tetragonal HfAl3 (space group I4/mmm), freestanding (101) thin film (t = 2.96 nm), D0₂₂ structure, 33 atomic layers, Al-terminated on both faces with the cut 0.90 Å above the next Al layer / PBEsol on rescaled r²SCAN geometries (remark: not checked against measurements; partly reconstructed from the ideal cut) / energy per atom relative to the bulk crystal at 0 K (excess atoms referenced to Al metal) 0.114 eV/atom / excess energy normalised by nominal surface area (T = 0 K, extra atoms referred to aluminum metal) 1.59 J/m²
cubic TaN (tantalum(III) nitride) (space group Fm-3m), freestanding [110]-oriented nanowire, 0.59 nm in diameter,, Ta4N4 per period, 8 atoms in total / PBEsol on rescaled r²SCAN geometries (remark: not checked against measurements) / E − E_bulk per atom at 0 K 1.021 eV/atom / effective surface energy γ_eff at 0 K (excess energy per nominal area) 2.29 J/m²